Calculated properties

Q: What does DFT-r2SCAN give for orthorhombic SeTe3Ti (space group Ama2, no. 40)?
A: The V/N is 28.4 Å^3/atom.

Q: What does GAM give for Hf7In (space group Cmmm) (at 3 GPa)?
A: The V/N is 22.0 Å^3/atom.